Compound	Space group	System	Functional	Remark	net spin magnetisation per cell [μB]	Maximum local spin moment [μB]
C4HgMnN4Se4	No. 1	phosphorus at the selenium position, sublattice concentration 1/8	DFT-PBEsol	doubtful: it relaxed to a cell whose proportions differ from the given one's by over 8%	9	3.833
BrIKRb	No. 123	tellurium at the iodine position, sublattice concentration 1/8	DFT-PBEsol	-	0.998	0.423
AlO6ScY2	No. 12	phosphorus at the oxygen position (3-fold site), sublattice concentration 1/36	r²SCAN+D3(BJ)-ATM	-	1	0.390
F6ScV	No. 225	neutral scandium vacancy, cell size N_atoms = 32	DFT-r2SCAN	-	5	1.654